| formula | space group | case | experimental value | functional | remark | magnetic moment per atom [μ_B/atom] |
|---|---|---|---|---|---|---|
| tetragonal perovskite SRO | I4/mcm | biaxially strained by +2.4% in the (001) plane | unstrained SrRuO3 (orthorhombic): saturation moment per atom 0.28 μB (low temperature) | DFT-PBE | - | 0.4 |
| Ni2FeTeO6 | R3 | - | - | hybrid DFT (HSE06) | not the ground state | 0.8 |
| TmNiAs | F-43m | on the lattice of TmNiSb | - | WC | doubtful: the cells may be in different spin or electronic states, so their differences needn't come from the stated change | 0.6 |
| ZnCo2Cs2O4 | C2/c | - | - | PBE+U | - | 0.0 |
| WNiO3F2 | Cmcm | - | - | PBE+U | - | 0.0 |
| NiRu | P3m1 | - | - | WC | - | 0.0 |
| CrNb4Ge | P4/mcc | - | - | DFT-PBE | - | 0.0 |
| ReSSe | P-6m2 | on the lattice of WSSe | - | DFT-PBEsol | - | 0.0 |